Simulation summary

## tetragonal HfCoPt$_{2}$ [P4/mmm]
r2SCAN meta-GGA results
logarithmic volume derivative of the magnetic moment: 1.72
bulk modulus of elasticity: 217 GPa

## tetragonal GdCoSi$_{3}$ [I4mm]
r2SCAN meta-GGA results
logarithmic volume derivative of the magnetic moment: 0.02
bulk modulus of elasticity: 129 GPa

## Fe15Pd [Pm-3m]
r2SCAN meta-GGA results
logarithmic volume derivative of the magnetic moment: 0.39
bulk modulus of elasticity: 192 GPa

## tetragonal La$_{2}$Ni$_{3}$RhSi$_{4}$ [P$\bar{4}$m2]
r2SCAN meta-GGA results
logarithmic volume derivative of the magnetic moment: 2.95
bulk modulus of elasticity: 133 GPa

## tetragonal CrPd$_{9}$Ga$_{2}$ [P4/mmm]
r2SCAN meta-GGA results
logarithmic volume derivative of the magnetic moment: 0.80
bulk modulus of elasticity: 173 GPa

## cubic WFe$_{4}$Al [F$\bar{4}$3m]
r2SCAN meta-GGA results
logarithmic volume derivative of the magnetic moment: 1.49
bulk modulus of elasticity: 172 GPa

## orthorhombic CoNi$_{2}$ [Pnma]
r2SCAN meta-GGA results
logarithmic volume derivative of the magnetic moment: 0.51
bulk modulus of elasticity: 221 GPa

## monoclinic ZrCo$_{3}$Si$_{2}$ [C2/m]
r2SCAN meta-GGA results
logarithmic volume derivative of the magnetic moment: 10.6
bulk modulus of elasticity: 176 GPa